Calculated properties

cubic carbon (C) in Fd-3m, no. 227, Ni_C defect, q = -1, 3 unpaired spins, without phonon-carrier scattering | PBEsol (partly with r²SCAN force constants) + T-matrix and Boltzmann transport (remark: the same calculation in r2SCAN missed its lab check on dopants that give free carriers; leaves out scattering by the defect's spin or reorientation; from a small supercell, whose images affect the defect strongly) | lattice thermal conductivity at 300 K (1e17 defects/cm³): 2290 W/(m K) | lattice thermal conductivity at 300 K (1e18 defects/cm³): 2150 W/(m K) | lattice thermal conductivity at 300 K (1e19 defects/cm³): 1560 W/(m K) | lattice thermal conductivity at 300 K (1e20 defects/cm³): 612 W/(m K)
silicon (Si), interstitial vanadium atom, charge state +2, 3 unpaired electrons, free-carrier scattering neglected, defect concentration 1 × 10²⁰ cm⁻³ | HSE06 (partly with r²SCAN force constants) + T-matrix and Boltzmann transport (remark: the same calculation in r2SCAN missed its lab check on dopants that give free carriers; leaves out scattering by the defect's spin or reorientation) | lattice thermal conductivity at 300 K (free paths limited by boundaries to 20 nm): 13.6 W/(m K) | lattice thermal conductivity at 300 K (free paths limited by boundaries to 100 nm): 27.6 W/(m K) | lattice thermal conductivity at 300 K (free paths limited by boundaries to 1000 nm): 49.0 W/(m K)
β-Ga2O3 in C2/m, vacancy on O's site, fourfold O site, neutral, averaged over directions | PBEsol (partly with r²SCAN force constants) + T-matrix and Boltzmann transport (remark: the same calculation in r2SCAN missed its lab check; a lower structure may have been missed; this charge state may not be the stable one) | lattice thermal conductivity at 300 K (1e17 defects/cm³): 17.0 W/(m K) | lattice thermal conductivity at 300 K (1e18 defects/cm³): 16.9 W/(m K) | lattice thermal conductivity at 300 K (1e19 defects/cm³): 16.5 W/(m K) | lattice thermal conductivity at 300 K (1e20 defects/cm³): 13.9 W/(m K) | lattice thermal conductivity at 300 K (1e21 defects/cm³): 7.99 W/(m K)
4H-SiC in P63mc, Zn on Si's site, 4H polytype, hexagonal (h) Si site, neutral, 2 unpaired electrons, 1e20 defects/cm³, averaged over directions | PBEsol (partly with r²SCAN force constants) + T-matrix and Boltzmann transport (remark: the same calculation in r2SCAN missed its lab check; leaves out scattering by the defect's spin or reorientation; rough, as its electronic state depends on the k-points; sensitive to a small gap between the defect's levels) | lattice thermal conductivity at 300 K (with only the defect's mass change): 240 W/(m K) | lattice thermal conductivity at 300 K (with only the defect's force-constant change): 224 W/(m K)
zincblende boron nitride, Be_B defect, [defect] = 1×10²⁰ cm⁻³, q = -1, ignoring scattering from mobile carriers | HSE06 (partly with r²SCAN force constants) + T-matrix and Boltzmann transport (remark: the same calculation in r2SCAN missed its lab check on dopants that give free carriers; the defect's scattering is probably a little low) | lattice thermal conductivity at 300 K (with only the defect's force-constant change): 758 W/(m K)
wurtzite AlN in P63mc, Er on Al's site, neutral, 1e20 defects/cm³ | PBEsol (partly with r²SCAN force constants) + T-matrix and Boltzmann transport (remark: the same calculation in r2SCAN missed its lab check) | lattice thermal conductivity at 300 K (perpendicular to c): 104 W/(m K) | lattice thermal conductivity at 300 K (along c): 108 W/(m K)
zinc-blende GaAs in F-43m, P on Ga's site, charge +1, 1 unpaired electron, no free-carrier scattering, 1e20 defects/cm³ | HSE06 (partly with r²SCAN force constants) + T-matrix and Boltzmann transport (remark: the same calculation in r2SCAN missed its lab check on dopants that give free carriers; the defect's scattering is probably a little low; leaves out scattering by the defect's spin or reorientation; from a small supercell, whose images affect the defect strongly) | lattice thermal conductivity at 300 K (with only the defect's force-constant change): 18.2 W/(m K)
gallium phosphide (GaP), As_Ga defect, [defect] = 1×10²⁰ cm⁻³, q = +2, ignoring scattering from mobile carriers | PBEsol (partly with r²SCAN force constants) + T-matrix and Boltzmann transport (remark: the same calculation in r2SCAN missed its lab check on dopants that give free carriers) | lattice thermal conductivity at 300 K (with only the defect's mass change): 95.8 W/(m K)
germanium (Ge), O_Ge defect, defect charge -1, 1 unpaired spin, O shifted off its lattice site, akin to an interstitial-vacancy complex, no phonon scattering by electrons or holes, 1E20 defects/cc | r²SCAN + T-matrix and Boltzmann transport (remark: this method missed its lab check on dopants that give free carriers; leaves out scattering by the defect's spin or reorientation; rough, as an atom is too loosely held to be harmonic) | lattice thermal conductivity at 300 K (free paths limited by boundaries to 20 nm): 5.68 W/(m K) | lattice thermal conductivity at 300 K (free paths limited by boundaries to 100 nm): 9.18 W/(m K) | lattice thermal conductivity at 300 K (free paths limited by boundaries to 1000 nm): 12.7 W/(m K)
alpha-Al2O3 in R-3c, interstitial Mg, charge +2, no free-carrier scattering, 1e20 defects/cm³ | HSE06 (partly with r²SCAN force constants) + T-matrix and Boltzmann transport (remark: the same calculation in r2SCAN missed its lab check on dopants that give free carriers; the defect's scattering is probably a little low) | lattice thermal conductivity at 300 K (perpendicular to c): 30.4 W/(m K) | lattice thermal conductivity at 300 K (along c): 31.3 W/(m K)
monoclinic HfO2 in P21/c, La on Hf's site, charge -1, no free-carrier scattering, 1e20 defects/cm³, averaged over directions | HSE06 (partly with r²SCAN force constants) + T-matrix and Boltzmann transport (remark: the same calculation in r2SCAN missed its lab check on dopants that give free carriers; the host's anharmonic force constants fit less well than usual) | lattice thermal conductivity at 300 K (with only the defect's mass change): 12.9 W/(m K)
β-Si3N4 in P63/m, averaged over directions | HSE06 (partly with r²SCAN force constants) + Boltzmann transport (3- and 4-phonon scattering) (remark: the same calculation in r2SCAN missed its lab check; this method makes the pure crystal's conductivity far too high) | lattice thermal conductivity at 300 K (isotopically pure): 215 W/(m K)